formula, symmetry, system, theory, remark, result
amorphous Ga-Zn oxide (Ga:Zn = 1:1), -, "Zn atom (with a share of the trapped electrons; neighbours O at 1.95, 2.08 and 2.13 Å; nearest metal Ga at 2.40 Å; 1.39 Å from the defect) at an O vacancy (charge 0; the missing O was bonded to 2 Ga and 1 Zn; nearest metals Zn at 1.4 Å, Ga at 1.7 Å, Ga at 3.0 Å, Ga at 3.1 Å and Ga at 3.4 Å)", r²SCAN ΔSCF, not checked against measurements; a learned potential made the glass, zinc 2p core-level binding energy minus its mean value in the film without defects -0.22 eV
W₄₈Si₁₂C₄₀ (amorphous), -, quenched from the melt, r²SCAN on PBEsol geometries, some light atoms bonded to each other; a learned potential made the glass, N(E_F) 0.37 states/(eV atom)
the gas-phase abstraction Al(C2H5)3 + NH2 → Al(C2H4)(C2H5)2 + NH3, -, -, transition-state theory with Eckart tunneling on ωB97M-V//ωB97X-D3(BJ), "in ωB97M-V at 300 °C it's limited by collisions, so only an upper bound; overstated, as the saddle lies below the reactants", log10 of the fraction of collisions leading to reaction at 100 °C (high-pressure limit) 0.0; log10 of the fraction of collisions leading to reaction at 200 °C (high-pressure limit) 0.0; log10 of the fraction of collisions leading to reaction at 300 °C (high-pressure limit) 0.0; log10 of the fraction of collisions leading to reaction at 400 °C (high-pressure limit) 0.0
pristine monoclinic ZrO₂(-111), -, "Cl atom (bonded to 3 F, and to O of the surface) of intact adsorbed ClF3, at a coverage of 0.75/nm²", HSE06 ΔSCF on r²SCAN+rVV10 geometries, "its lab check passed, but had no case like this; at best metastable, as a reacted form is lower; less sure, as electrons probably drifted into a level that the hole pulls down", binding energy E_b of the chlorine 2p3/2 level with respect to the vacuum level of the surface without adsorbates (calibrated to one measured line) 209.09 eV
"GaAs (110) surface, otherwise clean", -, "reaction CH3* + H* → CH4(g) (recombinative desorption) at two bonded surface atoms (Ga-CH3 and P-H), 1.35 nm² supercell", rev-vdW-DF2//r²SCAN+rVV10, r2SCAN+rVV10 missed its lab check on barriers; a higher saddle may lie on the way, reaction barrier 1.78 eV; barrier for the back reaction of the adsorbed products 1.86 eV
defect complex of an oxygen vacancy and an added hydrogen atom near the a-ZrO₂/a-Al₂O₃ heterointerface, -, "d_int = 0.6 Å (in a-ZrO₂, from interface #1)", hybrid DFT (HSE06), one site in one model; the glass itself may hold the carrier; a nearby site is lower; a lower state of another sort isn't counted; this method missed its lab check, (+1/0) charge transition level above the VBM of amorphous ZrO₂ 4.49 eV
N on O's site near the interface of amorphous Al2O3 on amorphous InGaZn4O7, -, "0.3 Å into the amorphous Al2O3 from interface 1, at a site bonded to 1 Al + 1 Ga + 2 Zn", DFT (r2SCAN), one site in one model; a metastable level in HSE06; the glass itself may hold the carrier; includes a wider rearrangement of the stack; the same calculation in HSE06 missed its lab check, (0/-1) charge transition level above the VBM of amorphous InGaZn₄O₇ 0.52 eV
NbSi₂, P6₂22, Os in an interstitial position (Osᵢ), PBEsol on r²SCAN geometries, not checked against measurements, E_sol(Os) vs. bulk Os 3.31 eV
"heterobilayer of HfSSe over GaSe, AbbA BcA stacked, with the HfSSe layer's Se, Hf and S planes in that order going up", -, "atomic planes listed from the bottom, A/B/C for anions, layers strained to share one in-plane unit cell", HSE06-D3(BJ) on r²SCAN+rVV10 geometries, not checked against measurements, electrostatic potential of the top vacuum region relative to the bottom one 26.8 mV
"2×1-reconstructed Ge(001), otherwise H-terminated", -, "reaction Si3H8(g) → Si2H5* + SiH3* (dissociative adsorption; Si2H5 goes to the Ge atom and SiH3 to the Sn atom) at neighbouring atoms of two dimers in one row (bare Ge and bare Sn), 2.56 nm² supercell", HSE06-D3(BJ)//r²SCAN+rVV10, r2SCAN+rVV10 missed its lab check on barriers; a lower path may exist, E_a (relative to the adsorbed state) 0.56 eV; TS energy vs. separated reactants -0.32 eV; reverse barrier 1.95 eV; energetic span of the reaction path (largest rise from any state to a later one) 0.56 eV
bixbyite In₂O₃, Ia-3, "As replacing O (As_O), q = +3, As relaxed into a vacancy–As_i-like complex, phonon–electron scattering omitted, n_def = 1 × 10^20 cm^-3", r²SCAN + T-matrix and Boltzmann transport, this method missed its lab check on dopants that give free carriers; the defect's scattering is probably a little low, lattice thermal conductivity at 300 K with a boundary scattering length of 20 nm 2.78 W m-1 K-1; lattice thermal conductivity at 300 K with a boundary scattering length of 100 nm 3.83 W m-1 K-1; lattice thermal conductivity at 300 K with a boundary scattering length of 1000 nm 5.75 W m-1 K-1
"La-doped antipolar o-Hf₀.₅Zr₀.₅O₂ (Pbca), La on 6.25% of cation sites, 1.56% compensating and 1.56% uncompensated V_O as fractions of O sites", -, "zero stress, one Hf₁₅Zr₁₅La₂O₆₂ special quasirandom structure (SQS)", HSE06 on r²SCAN+rVV10 geometries, not checked against measurements, theoretical E_gap (counting any defect levels) 1.12 eV
GaEt3 adsorbed on α-cristobalite SiO2(101) with 4.9 F per nm², -, "coverage 0.61 per nm², intact", rev-vdW-DF2//r²SCAN+rVV10, not checked against measurements, E_ads (negative for stable adsorption) -0.49 eV
"CH₃CH(CH₃)OH* → CH₃C(CH₃)OH* + H* on Mo(110), 1.1 C6H5CH3 per nm² precoverage", -, supercell area of 1.75 nm², harmonic transition-state theory on optB88-vdW//rev-vdW-DF2, "the same calculation in rev-vdW-DF2 missed its lab check on clean surfaces' barriers; may be too fast, as any rise to the separated fragments isn't counted", log10 k_fwd (s⁻¹) at 200 °C 3.8; log10 k_fwd (s⁻¹) at 300 °C 5.3; log10 k_fwd (s⁻¹) at 400 °C 6.3
monoclinic HfO₂, P2₁/c, "defect pair of In replacing Hf and Nb replacing Hf (In_Hf–Nb_Hf), most stable configuration of each charge state", DD-r²SCAN, not checked against measurements, "ΔV_rel (q = +1, E_F = E_V) -0.6 Å^3; defect relaxation volume in charge state +1 at E_F = E_CBM 0.7 Å^3"
reaction Pt(CH3)2(cod)* → Pt(CH2)(CH3)(cod)* + H* on Pt(111), -, "cod: 1,5-cyclooctadiene", rev-vdW-DF2, it probably has a faster way to split, "d_TS(C-H), breaking bond 1.42 angstrom; magnitude of the imaginary frequency at the transition state in the rigid-slab approximation 591 cm^-1; total net Bader charge of the adsorbed species in the TS geometry 0.43 e; ZPVE correction to the forward barrier height -0.12 eV"
Au, Fm-3m, "unsupported (111) film with a thickness of 0.71 nm, made, slab of 3 atomic layers, ordered F adlayer (6.8 atoms/nm²) on the top surface", DFT (r2SCAN), this method missed its lab check on elements' work functions, mean work function φ (upper and lower surfaces) 6.28 eV
interstitial O near the interface in model 2 of a-SiO₂ on a-InGaZnO₄, -, "4.0 Å into the amorphous InGaZnO4 from interface 2, bonded to 2 In + 1 Zn at charge +1, bonded to 2 In + 1 Zn at charge -2, Fermi level at the VBM of amorphous InGaZnO4, against O2 molecules", HISS, one site in one model; the defect moves or rebonds away from this site; not checked against measurements, defect formation energy in charge state +1 -1.15 eV; defect formation energy in charge state 0 0.52 eV
the reaction Al(dmap)I* → Al(dmap)* + I* on Al/Cu-terminated η2-CuAl(001) (axes b < c < a), -, dmap: 1-dimethylamino-2-propoxide, harmonic transition-state theory on optB88-vdW//rev-vdW-DF2, the same calculation in rev-vdW-DF2 missed its lab check on barriers; the saddle has no imaginary mode on a rigid slab; a lower minimum than the products' lies just after the saddle, base-10 logarithm of the per-site reverse rate constant in s⁻¹ at 300 °C and unit coverages 10.1
amorphous GaZnO_x (Ga/Zn = 1/5), -, "O atom (neighbours Zn at 1.92 Å (which has 4 O), Zn at 1.97 Å (4 O), Ga at 1.99 Å (5 O), Zn at 2.08 Å (4 O)), pristine, quenched model 1, 1 eV broadening, energies calibrated against the measured ZnO peak", r²SCAN with a full core hole, not checked against measurements; a learned potential made the glass, "O K-edge XAS peak cross-section (1st of 4 peaks) 1.08 Mb; σ_peak (O K-edge, 2nd of 4 peaks) 0.91 Mb; σ_peak (O K-edge XAS, peak 3 of 4) 0.73 Mb; oxygen K-edge X-ray absorption cross section at peak 4 of 4 0.39 Mb"
Mg at the Σ7 (111) twist grain boundary in fcc Cu, -, "substituting for Cu, 2.58 solute atoms per nm²", DFT (r2SCAN), the solute changed the boundary's structure, d_min(Mg-Cu) 2.40 angstrom; magnesium solute charge by Bader partitioning 1.59 e; extra boundary-normal displacement of the grains compared with the clean boundary (positive = expansion) 0.07 angstrom
rearranged form of bare β-Si3N4(0001), -, "one impact of a neutral 5 eV H atom, incident along the normal, aimed at a point 0.1 Å from the highest Si atom, on a line that passes 0.10 Å from Si 0.6 Å below the top and 1.66 Å from N at the top, slab at 0 K", RPBE molecular dynamics, "not checked against measurements; one trajectory, not a mean", KE of reflected H 4.50 eV; E_f/E_i of the scattered H 90.1 %
SiO₂ on the polar planes of Al₀.₂₅Ga₀.₇₅N, -, Al atom (bonded to 1 O at 1.80 Å and 3 N at 1.85 to 1.88 Å; bonded to the added O; 1.5 Å into the Al0.25Ga0.75N from the interface at the N face (000-1) of Al0.25Ga0.75N) at an N dangling bond (backed by two Ga and one Al) with O in place of the N (charge 0; 1.1 Å into the Al0.25Ga0.75N from the interface at the N face (000-1) of Al0.25Ga0.75N) in a stack, hybrid DFT (HSE06), one small model of the interface, ground-state IAO charge of Al 1.15 e
non-crystalline In–Ga–Zn oxide with [In]:[Ga]:[Zn] = 1:3:6, -, "Zn atom (bonded to 3 O; to 4 O without the defect; 2.76 Å from the defect) at an O vacancy (charge +2; the missing O was bonded to 4 Zn; nearest metals Zn at 2.1 Å, Zn at 2.6 Å, Zn at 2.8 Å, Zn at 2.9 Å and Ga at 3.5 Å)", HSE06 on r²SCAN geometries, such values missed their lab check; a learned potential made the glass, ⁶⁷Zn NMR quadrupolar coupling parameter C_Q 54.2 MHz